Calculated properties

Formula  System  Functional  Remark  Adsorption energy (negative if bound) [eV]
octafluorocyclobutane adsorbed on fluorinated rutile TiO2(110), with 5.2 terminal F and 5.2 bridging F per nm²  coverage 0.87 per nm², intact  HSE06-D3//r²SCAN+rVV10  not checked against measurements; depends on the slab's thickness; the surface is metastable, as it has a lower form  -0.33
Br2 adsorbed on bare monoclinic HfO2(-111)  coverage 0.76 per nm², intact  r²SCAN+rVV10  not checked against measurements; at best metastable, as a reacted form is lower in r2SCAN+rVV10  -0.90